crystal, space group, system, theory, result
Cu2ZnSiTe2Se2, C2, (30-1) facet, r2SCAN meta-GGA, surface energy 0.41 J/m²
Al5As3SeS2, Pmc2_1, -, HSE06 hybrid DFT, calculated least direct gap 3.36 eV
Pd6Ge2Te, Pnma, (011) facet, RPBE, adsorption energy of H by RPBE -0.04 eV
Zr8Ni7RuSi8, Pm, -, r2SCAN meta-GGA, volume 15.0 Å³ per atom
Ba2SiS3F2, Pnma, point defect K_{Ba}, "r²SCAN+rVV10, against HSE06's band edges", "dopant acceptor level above the valence-band top 1.07 eV; defect's deepest level, from the nearer band edge 1.07 eV"
TlLaSe2, P6_3/mmc, -, r2SCAN meta-GGA, magnetic moment 0.00 μB per atom
KCa2Mo2O8(OH)·H2O, Cm, -, r2SCAN meta-GGA, magnetic moment 0.00 μB per atom
MgIn2N2, R-3m, -, HSE06 hybrid DFT, calculated least direct gap 1.13 eV; calculated band gap with spin-orbit coupling 1.06 eV
Li2NiSn, F-43m, (111) facet, RPBE, adsorption energy of H by RPBE -0.49 eV
BiAlI4Br2, P-1, -, r²SCAN+rVV10, volume 40.2 Å³ per atom
MnAl2Si, P6_3/mmc, -, r2SCAN meta-GGA, density 4.17 g/cm³; energy above competing phases 58 meV/atom; cohesive energy 3.96 eV/atom; states at Fermi level 0.30 per eV per atom
Zn4O3S, I-42m, -, r2SCAN meta-GGA, calculated band gap 1.31 eV